Simulation summary

ordered Cd0.5Zn0.5Se(11-20) surface (P3m1), 8.3 Å film / vdW-DF2 / ionization potential: 6.2 eV